{"compound": "Ca2InSbN4", "space_group": "Pmn2_1, #31", "method": "HSE06 hybrid DFT", "calculated minimum direct band gap [eV]": 2.07, "crystallographic density Dx [g cm⁻³]": 4.68, "signed distance to the hull of all other phases (positive above) [meV atom⁻¹]": 179}